Computed values

DFT (r2SCAN) gives trigonal IrO<sub>6</sub>ScTi (P-31c) a rate of change of the band gap with pressure of -2.5 meV/GPa, a theoretical hydrostatic deformation potential of the gap (dE_g/dlnV) of 0.46 eV, a theoretical hydrostatic deformation potential of the lowest direct gap (dE/d ln V) of 0.22 eV, a d ln M/d ln V of 0.42 and a bulk modulus of 183 GPa.
DFT (r2SCAN) predicts that EuSc2O4 (Fd-3m) has a net magnetic moment μ of 0.00 Bohr magnetons per atom.